DFT results

GaSc$_{2}$InN$_{4}$ (P2/m) by r2SCAN → ΔE$_{f}$ -1.1 eV per atom
PtPd$_{2}$Au (P4/mmm), +1% isotropic strain within the (001) plane by HSE12s+SOC → calculated band gap 0.0 eV
Mg$_{4}$Ta$_{2}$Pd$_{3}$Ir$_{3}$ (P4/mmm) by PBEsol → ΔE$_{f}$ -0.5 eV per atom
KLiZnTe$_{2}$ (I$\bar{4}$m2) by LDA → min. optical phonon freq. at Γ (imag. as negative) 73.20 cm⁻¹
Pd$_{3}$Au$_{3}$In$_{2}$ (Pmmm) by r2SCAN → lattice constant a 4.126 Å, unit-cell parameter b 4.137 Å, c lattice constant 8.007 Å, ρ 13.85 g cm⁻³, mean nearest-neighbour distance 2.850 Å, shortest Pd nearest-neighbour distance 2.823 Å
Fe$_{6}$PtPdIr$_{2}$ (P4mm) by PBEsol (remark: not the ground state) → ΔE$_{f}$ 0.0 eV per atom
WMo3N4 (C2/m), +2% uniaxial strain along [001], other dimensions held by r2SCAN → average DOS within approximately ±0.2 eV of the Fermi level 0.409 states/eV per atom, total energy per atom referenced to zero strain 6.725 meV/atom, uniaxial stress σ (positive in tension) 10.91 GPa
Pb$_{2}$Zn$_{2}$SeTe$_{3}$ (P$\bar{4}$m2), cell parameters taken from Cd$_{2}$Zn$_{2}$SeTe$_{3}$ by HSE06 → calculated direct band gap 1.138 eV, 50th-percentile optical transition energy 4.305 eV